DFT results

DFT-PBEsol run on K3AuSeS in R3c finished: lowest zone-centre optic mode frequency (negative when imaginary) = 49.63 1/cm, ε∞ (isotropic average) = 3.728, isotropically averaged refractive index n(λ → ∞) = 1.931, linear birefringence (e-ray index minus o-ray index) = 0.379